DFT results

[Boltzmann equation in PET-MAD, on a structure that the potential relaxed and DFT didn't] BiInGe₂Te₆ (space group R3), temperature: 300: mean lattice thermal conductivity κ_L at 300 K (BTE, machine learning potential) = 1.85 W/mK, phonon thermal conductivity in the direction of highest conductivity at 300 K from Boltzmann transport calculations with an ML potential = 2.43 W/mK, lattice contribution to the thermal conductivity at 300 K, minimized over direction (Boltzmann equation, ML interatomic potential) = 0.69 W/mK, MLIP-based Boltzmann-transport lattice thermal conductivity anisotropy (highest/lowest direction) at 300 K = 3.54, isotopically pure mean κ_L at 300 K (MLIP, BTE) = 1.86 W/mK, average phonon broadening relative to mode frequency at 300 K from the BTE with a machine-learning force field = 2.10 %